PBEsol run on trigonal Al6P3AsSb2 [P3m1, trigonal], Hg-for-Al substitution (site 4 of 6), 1 out of 18 (remark: doubtful) finished: substitution energy E_sub = 0.93 eV
PBEsol run on orthorhombic Nb2Ir2GaBi [Fdd2, orthorhombic], Pd-for-Ir substitution, 1 out of 8 finished: substitution energy E_sub = 0.96 eV
r2SCAN run on cubic Rb2LiLuCl6 [Fm-3m, cubic], neutral missing Cl atom, supercell size: 40 atoms finished: net spin magnetization integrated over the cell = 1 μB, maximum spin magnetic moment on a single atom = 0.187 μB
PET-OMat-S (machine-learned potential) run on TiNiCuAl [F-43m], (110) surface, 6.2 Å film finished: surface formation energy = 1.83 J/m2
HISS run on tetragonal Co5Si [P4/mmm, tetragonal], (110) slab, d_slab = 7.3 Å (remark: doubtful: the cells may be in different spin or electronic states, so their differences needn't come from the stated change) finished: workfunction = 4.12 eV
LDA run on monoclinic Ti3Sn2N5 [C2/m, monoclinic], (100) slab, d_slab = 5.0 Å finished: N(E) within ~0.2 eV of EF = 0.230 states/eV per atom
r2SCAN+D3(BJ) run on trigonal TaW4MoN6 [P3m1, trigonal] finished: N(E) within ~0.4 eV of EF = 0.637 states/eV per atom
PBEsol run on orthorhombic CsRbTlCl5 [Imm2, orthorhombic] finished: E_mix (ref. Cs2TlCl5 and Rb2TlCl5, both I4mm) = 1.452 meV atom⁻¹
r2SCAN run on hexagonal Sc3Ir2CoSn3 [P-62m, hexagonal] finished: lattice parameter along the a axis = 7.561 Å, lattice parameter c = 3.279 Å
LDA run on tetragonal LaMn2Al2C [P4/mmm, tetragonal], neutral missing La atom, supercell size: 24 atoms finished: N(E) within ~0.4 eV of EF = 0.674 states/eV per atom, spin polarisation of the electronic states near the Fermi level = -23.74 %, maximum spin magnetic moment on a single atom = 1.185 μB
HSE06 run on orthorhombic Cs2PdTe2 [Immm, orthorhombic], (010) slab, d_slab = 8.2 Å finished: average nearest-neighbour interatomic distance = 3.027 Å, film thickness (nucleus to nucleus) = 6.948 Å, smallest interatomic separation = 2.664 Å
rVV10 run on rhombohedral Ta2CSb2 [R-3m, rhombohedral] finished: N(E) within ~0.2 eV of EF = 0.461 states/eV per atom, C11 = 192.1 GPa, C12 = 54.79 GPa, C13 = 23.01 GPa, C33 = 66.40 GPa, C44 = -1.05 GPa
vdW-DF2 run on ScI3 [R-3], sheet, 2 layers finished: EA = 4.42 eV
GAM run on ZrW2MoSe8 [Pmm2] finished: N(E) within ~0.4 eV of EF = 0.330 states/eV per atom
HSE06 run on AgCu3Al3 [R3m], (11-20) surface, 5.5 Å film (remark: doubtful: it includes the strain energy of another functional's geometry) finished: surface formation energy = 1.05 J/m2
r2SCAN+SOC run on orthorhombic W2MoGe3Si3 [Fmm2, orthorhombic], Al-for-Si substitution (next to 1 Ge, 4 Mo, 4 Si and 1 W), 1 out of 12 (remark: doubtful: it includes the strain energy of another functional's geometry) finished: substitution energy E_sub = -0.01 eV